compound, symmetry, theory, net spin moment [μ_B/atom]
BaPdCd, P63/mmc, DFT (r2SCAN), 0.00
rhombohedral SbPoI, No. 160, HSE06+D3, 0.00
tetragonal BaAc2PdO5 (barium actinium palladium oxide), No. 127, DFT (r2SCAN), 0.00
trigonal bismuth oxyselenide, No. 147, DFT (r2SCAN), 0.00